Computed values

r2SCAN + one-dimensional multiphonon theory with HSE06 coupling run on diamond cubic silicon, C–Zn defect pair (Cᵢ–Zn_Si), net spin 1 μB at charge +1 and 0 μB at charge 0 (remark: it has rearranged away from the named sites; the same atoms are lower as another defect; such values missed their lab check badly, and real capture can be far faster) finished: direct multiphonon hole capture cross-section at 300 K, charge state 0 = 1.4e-16 cm²